DFT results

r2SCAN gives ThLaC₂ [R-3m] a volume of 19.4 Å³/atom.